With SG4, we obtain for a (100) slab of MoIr8 (space group I4/mmm, #139) (thickness t = 16.3 Å) a work function of 4.75 eV.
Calculations on a (101) slab of NbPt3Al2 (space group P4/mmm, #123) (thickness t = 10.9 Å) with HSEsol+SOC yield a work function of 4.58 eV.